{"compound": "ordered Ni2Sn0.5Si0.5O4", "space_group": "F-43m, cubic", "system": "at a pressure of 2 GPa", "method": "vdW-DF", "net magnetic moment μ [μB per atom]": 0.57}
{"compound": "L21 Co2GeTi", "system": "+2% equibiaxial strain in (110)", "method": "HSE06", "remark": "doubtful", "net magnetic moment μ [μB per atom]": 0.50, "lab value": "unstrained Co2GeTi (L2_1, Fm-3m): saturation moment per atom 0.485 μB"}
{"compound": "GaNi2Pd", "space_group": "P4/mmm, tetragonal", "method": "r2SCAN", "net magnetic moment μ [μB per atom]": 0.23}
{"compound": "Eu2FeH6", "space_group": "Fm-3m, cubic", "system": "-1% equibiaxial strain in (001)", "method": "PBEsol", "net magnetic moment μ [μB per atom]": 1.56}